HSE run on L12 MnPt3 [Pm-3m], Si substituting for Mn, 1 in 8 (remark: doubtful: it includes the strain energy of another functional's geometry) finished: substitution energy = 0.63 eV